r²SCAN predicts that Co4Fe3(001) (I4/mmm) (9.8 Å film) has a density of states within about 0.2 eV of the Fermi level of 0.427 states/eV per atom, a spin polarisation near the Fermi level of -33.35 % and a largest spin moment on one atom of 2.896 μB.
mBEEF gives AlFeCr2 (F-43m) (remark: doubtful) a density of states within about 0.2 eV of the Fermi level of 0.507 states/eV per atom, a mean Fermi velocity of 1.135 10⁵ m/s, a spin polarisation near the Fermi level of -99.78 % and a largest spin moment on one atom of 2.597 μB.
PBEsol predicts that PdRu2Hf3(101) (P4/mmm) (12.1 Å film) has a density of states within about 0.2 eV of the Fermi level of 0.677 states/eV per atom.
PBEsol predicts that the (110) surface of ZrCd (P4/nmm) (6.5 Å film) has a density of states within about 0.2 eV of the Fermi level of 1.366 states/eV per atom.
HSE06 gives Al2AuTi3 (Cmmm) a density of states within about 0.2 eV of the Fermi level of 0.640 states/eV per atom.
HSE06 gives a thin film exposing the (10-10) face of SnHgCa (about 8 Å thick, with Au for the outermost Hg) a density of states within about 0.2 eV of the Fermi level of 0.344 states/eV per atom.
HSE03 predicts that a thin film exposing the (100) face of GaAgSc (about 9 Å thick ({11-20} on the underlying hexagonal axes), with Mg for the outermost Ag) has a density of states within about 0.2 eV of the Fermi level of 0.645 states/eV per atom.
rev-vdW-DF2 gives B19 PtV (Pmma) a density of states within about 0.2 eV of the Fermi level of 0.990 states/eV per atom and a mean Fermi velocity of 3.178 10⁵ m/s.
HSE06 predicts that Ir4Ru5(100) (I4/mmm) (8.0 Å film) has a density of states within about 0.2 eV of the Fermi level of 0.971 states/eV per atom.
vdW-DF3-opt2 predicts that a (11-20) film of Mo2C (about 10 Å thick, with W for the outermost Mo) has a density of states within about 0.2 eV of the Fermi level of 0.779 states/eV per atom.
HISS gives a thin film exposing the (10-10) face of SnPt2Y (about 12 Å thick, with Ni for the outermost Pt) a density of states within about 0.2 eV of the Fermi level of 0.277 states/eV per atom.
BEEF-vdW gives LuAu3 (Pmmn) a density of states within about 0.2 eV of the Fermi level of 0.335 states/eV per atom.
PBEsol predicts that HfNiAl (P-62m) has a density of states within about 0.2 eV of the Fermi level of 0.422 states/eV per atom.
MS0 predicts that Nb2ZrN (P4/nmm) has a density of states within about 0.2 eV of the Fermi level of 0.675 states/eV per atom.
HSEsol predicts that CuAuYSi2(100) (I-4m2) (8.1 Å film) (remark: doubtful) has a density of states within about 0.2 eV of the Fermi level of 0.309 states/eV per atom.
HSE06 predicts that the (010) surface of Au2CuSn3 (Cmcm) (11.2 Å film) has a density of states within about 0.2 eV of the Fermi level of 0.403 states/eV per atom.
HISS gives CuNiCo(110) (P4mm) (5.2 Å film) a density of states within about 0.2 eV of the Fermi level of 0.251 states/eV per atom, a spin polarisation near the Fermi level of 0.81 % and a largest spin moment on one atom of 2.237 μB.
HSE12 gives a thin film exposing the (010) face of Al2GaNiPd2Hf3 (about 12 Å thick ({10-10} on the underlying hexagonal axes), with Cu for the outermost Pd) a density of states within about 0.2 eV of the Fermi level of 0.342 states/eV per atom.
HSE06 predicts that L21 Ru2TiSi(110) (6.3 Å film) has a density of states within about 0.2 eV of the Fermi level of 0.320 states/eV per atom.
LDA predicts that the (11-20) surface of Ti4InSnC2 (P-6m2) (7.8 Å film) has a density of states within about 0.2 eV of the Fermi level of 0.684 states/eV per atom.
r2SCAN-L gives WV3(110) (Fm-3m) (10.6 Å film) a density of states within about 0.2 eV of the Fermi level of 1.319 states/eV per atom.
AM05 gives Mo5W4Nb(101) (P4/mmm) (9.3 Å film) a density of states within about 0.2 eV of the Fermi level of 0.815 states/eV per atom.
LDA predicts that Co2TiSc(110) (Fm-3m) (6.4 Å film) (remark: doubtful) has a density of states within about 0.2 eV of the Fermi level of 0.819 states/eV per atom.
r²SCAN predicts that ZnRh3Hf4(100) (I4/mmm) (6.9 Å film) has a density of states within about 0.2 eV of the Fermi level of 0.562 states/eV per atom.